DFT results

compound & space group & theory & result \\
\hline
Cd$_3$HgTe$_4$ & P-4m2, no. 115 & r2SCAN and r2SCAN+rVV10 & highest linear electro-optical (Pockels) coefficient 10.3 pm/V; maximum electro-optic figure of merit n³r 266 pm/V; maximum n³r/ε with ε along the applied field 20.4 pm/V \\
LaRhTe & F-43m & r2SCAN and r2SCAN+rVV10 & highest linear electro-optical (Pockels) coefficient 2.12 pm/V; maximum electro-optic figure of merit n³r 121 pm/V; maximum n³r/ε with ε along the applied field 5.49 pm/V; real part of the refractive index 3.855 \\
NbN$_2$F$_5$ & Imm2, no. 44 & r2SCAN and r2SCAN+rVV10 & highest linear electro-optical (Pockels) coefficient 2.33 pm/V; maximum electro-optic figure of merit n³r 6.82 pm/V; maximum n³r/ε with ε along the applied field 1.53 pm/V \\
LaS2 & Pnma & DFT-r2SCAN & highest linear electro-optical (Pockels) coefficient 0.00 pm/V; maximum electro-optic figure of merit n³r 0.00 pm/V; maximum n³r/ε with ε along the applied field 0.00 pm/V \\
Y2In2SeS3 & P3m1 & r2SCAN and r2SCAN+rVV10 & highest linear electro-optical (Pockels) coefficient 7.36 pm/V; maximum electro-optic figure of merit n³r 182 pm/V; maximum n³r/ε with ε along the applied field 3.61 pm/V \\
Ca2Ga2O5 & Ima2 & DFT-r2SCAN & highest linear electro-optical (Pockels) coefficient 2.25 pm/V; maximum electro-optic figure of merit n³r 15.2 pm/V; maximum n³r/ε with ε along the applied field 0.89 pm/V \\
huntite-type NdAl3B4O12 & - & DFT-r2SCAN & highest linear electro-optical (Pockels) coefficient 1.46 pm/V; maximum electro-optic figure of merit n³r 8.38 pm/V; maximum n³r/ε with ε along the applied field 0.87 pm/V \\
ZnCu$_2$SiTe$_2$S$_2$ & C2, no. 5 & DFT-r2SCAN & highest linear electro-optical (Pockels) coefficient 4.04 pm/V; maximum electro-optic figure of merit n³r 108 pm/V; maximum n³r/ε with ε along the applied field 9.72 pm/V \\
Ag$_2$AsPSe$_4$ & P1, no. 1 & r2SCAN and r2SCAN+rVV10 & highest linear electro-optical (Pockels) coefficient 7.85 pm/V; maximum electro-optic figure of merit n³r 158 pm/V; maximum n³r/ε with ε along the applied field 18.3 pm/V \\
PbBAsO$_5$ & P3$_1$, no. 144 & DFT-r2SCAN & highest linear electro-optical (Pockels) coefficient 1.55 pm/V; maximum electro-optic figure of merit n³r 11.6 pm/V; maximum n³r/ε with ε along the applied field 0.68 pm/V \\
MgZnO2 & P3m1 & DFT-r2SCAN & highest linear electro-optical (Pockels) coefficient 4.16 pm/V; maximum electro-optic figure of merit n³r 26.2 pm/V; maximum n³r/ε with ε along the applied field 3.48 pm/V \\
AlSrGeH & P3m1, no. 156 & DFT-r2SCAN & highest linear electro-optical (Pockels) coefficient 7.37 pm/V; maximum electro-optic figure of merit n³r 218 pm/V; maximum n³r/ε with ε along the applied field 12.5 pm/V \\
α-CaB$_2$H$_8$ & Fddd, no. 70 & DFT-r2SCAN & highest linear electro-optical (Pockels) coefficient 0.00 pm/V; maximum electro-optic figure of merit n³r 0.00 pm/V; maximum n³r/ε with ε along the applied field 0.00 pm/V \\
BiCaO$_3$ & R3, no. 146 & DFT-r2SCAN & highest linear electro-optical (Pockels) coefficient 10.4 pm/V; maximum electro-optic figure of merit n³r 155 pm/V; maximum n³r/ε with ε along the applied field 7.11 pm/V \\
MgCaSrSi$_2$O$_7$ & P2$_1$, no. 4 & DFT-r2SCAN & highest linear electro-optical (Pockels) coefficient 1.00 pm/V; maximum electro-optic figure of merit n³r 4.46 pm/V; maximum n³r/ε with ε along the applied field 0.45 pm/V \\
AlIn$_2$F$_9$ & P321, no. 150 & DFT-r2SCAN & highest linear electro-optical (Pockels) coefficient 0.36 pm/V; maximum electro-optic figure of merit n³r 1.01 pm/V; maximum n³r/ε with ε along the applied field 0.18 pm/V \\